First-principles data

crystal  space group  functional  volume [Å³/atom]
LaIr2B3  P6/mmm  r2SCAN  14